Calculations on the reaction O-HfI3* + H2O + H2O → O-HfI2(OH)* + HI + H2O (co-reactant's ligand exchange; following O-H* + HfI4 → O-HfI3* + HI; the grafted Hf is bonded to one O and one OH of the surface) on α-cristobalite SiO2(101) with 4.9 single silanols per nm² (1.63 nm² cell) with r2SCAN+rVV10 (remark: the saddle covers only part of the step; the saddle may be that of another motion) yield a d(H–O) at the TS (bond formed) of 1.28 Å, a d(H–I) at the TS (bond formed) of 2.33 Å, a d(Hf–O) at the TS (bond formed) of 2.08 Å, a transition-state interatomic distance of the O–H bond broken in the reaction, smaller of two values of 1.01 Å, a TS bond length of the longer of the two O–H bonds that are cleaved of 1.14 Å and a d(Hf–I) at the TS (bond cleaved) of 4.29 Å.